With PBEsol, we obtain for ordered Cd0.25Zn0.75S0.75Te0.125Se0.125 in Pm ((100) biaxial strain, ε = +3%) an electron effective mass m* of 0.12 m0.

Calculations on SrSc2ZrO6 in P4/mmm with PBEsol yield an electron effective mass m* of 0.77 m0.

With revPBE, we obtain for rhombohedral FeF3 (remark: not the ground state; doubtful) an electron effective mass m* of 2.00 m0.

With PBEsol, we obtain for Cs2AgSbCl6 double perovskite in Fm-3m (+1.8% [110]/[001] shear strain) (remark: doubtful) an electron effective mass m* of 0.35 m0.

Calculations on Ga5AlP6 in P3m1 with PBE yield an electron effective mass m* of 0.17 m0.

Calculations on K2LiVS4 in Fddd (+2% biaxial strain in the (001) plane, other dimensions held) with r²SCAN+rVV10 yield an electron effective mass m* of 1.72 m0.

With PBE, we obtain for ordered SnS0.25Se0.75 in Pm (+2% [001] uniaxial strain, lateral dimensions fixed) (remark: doubtful) an electron effective mass m* of 0.16 m0.

Calculations on AlB3N4 in Imm2 (at 3 GPa) with GLLB-SC yield an electron effective mass m* of 0.70 m0.

Calculations on BiBr in C2/m (at the lattice parameters of BiI) with rVV10 (remark: doubtful: the gap is so narrow that the bands may be inverted) yield an electron effective mass m* of 0.13 m0.

With PBE, we obtain for a 2D sheet of HfSSe an electron effective mass m* of 0.39 m0.

With GFN1-xTB (tight binding), we obtain for SiC in P6_3mc ((0001) biaxial strain, ε = -0.8%) an electron effective mass m* of 0.58 m0. As measured, unstrained SiC (alpha, wurtzite, P63mc) has an electron mass of 0.6 m_e (300 K).

With PBE, we obtain for cubic CsCaBr3 an electron effective mass m* of 0.34 m0.

Calculations on KAuMnS2 in I-4m2 with SCAN (remark: not the ground state) yield an electron effective mass m* of 0.20 m0.

Calculations on LaOH in Fddd (pressure: 3 GPa) with optB88-vdW yield an electron effective mass m* of 0.55 m0.

Calculations on AuNaTe4 in P2/c with r2SCAN yield an electron effective mass m* of 0.36 m0.

With LDA, we obtain for SnSiGeO6 in P1 ((010) biaxial strain, ε = +0.8%) an electron effective mass m* of 0.47 m0.

With PBEsol, we obtain for Li4ScNbN4 in P2/m an electron effective mass m* of 0.58 m0.

Calculations on ordered SnS1.5Se0.5 in P3m1 ((0001) biaxial strain, ε = +1%) with PBE+D3(BJ) yield an electron effective mass m* of 0.35 m0.

Calculations on FeAsI in Pmn2_1 with r2SCAN yield an electron effective mass m* of 1.72 m0.

Calculations on Bi2Te3 in R-3m ((0001) biaxial strain, ε = -0.75%) with MS2 yield an electron effective mass m* of 0.09 m0. Experimentally, unstrained Bi2Te3 (tetradymite, R-3m) has an electron mass of 0.58 m_e (density-of-states).

With r2SCAN, we obtain for ordered Cd0.25Hg0.25Zn0.5S in Cm an electron effective mass m* of 0.15 m0.

Calculations on CuTaO3 in Cmcm with PBE+U yield an electron effective mass m* of 0.99 m0.

With PBEsol+D3(BJ), we obtain for Ga2AlP2As in Imm2 (remark: doubtful) an electron effective mass m* of 0.34 m0.

With revPBE, we obtain for ordered Hf0.25Zr0.75S2 in I-42m an electron effective mass m* of 0.28 m0.

With PBE, we obtain for zinc-blende AlAs in F-43m (+1.5% [111] uniaxial strain, lateral dimensions fixed) an electron effective mass m* of 0.33 m0. When unstrained AlAs (zincblende, F-43m) is measured, the electron mass is 0.35 m_e (X minimum).

Calculations on TiO2 in P3_221 ((0001) biaxial strain, ε = +1.5%) with PBEsol yield an electron effective mass m* of 1.15 m0. Measurements on unstrained TiO2 (anatase, I41/amd) find an electron mass of 1 m_e (single crystal).

With PBE, we obtain for SnSi3C4 in P-43m an electron effective mass m* of 0.56 m0.

With PBEsol, we obtain for NaAgClBr in R3m an electron effective mass m* of 0.29 m0.

With r2SCAN, we obtain for ordered Mg2Sn0.5Si0.5O4 in P3m1 an electron effective mass m* of 0.45 m0.

Calculations on ZrTi3O8 in P-4m2 with PBE yield an electron effective mass m* of 0.69 m0.

With PBE+SOC, we obtain for a 2D sheet of SnSSe (biaxially strained in plane by +6%) an electron effective mass m* of 0.42 m0.

Calculations on ordered Sn0.1Si0.4Ge0.5 in Cm (+1.6% strain applied along the [001] axis) with GFN1-xTB (tight binding) (remark: doubtful: the gap is so narrow that the bands may be inverted) yield an electron effective mass m* of 0.34 m0.